Computed values

Ge₃P₄ (Fd3̄m) by GGA-PBEsol => density 4.228 g/cm³, mean distance to the nearest neighbour 2.402 Å, lattice constant a 10.24 Å, mean distance from the P site to its 4 nearest neighbours 2.448 Å
BaPbSn₂O₆ (P4/mmm) by SevenNet-l3i5 (machine-learned potential) => formation energy -1.76 eV/atom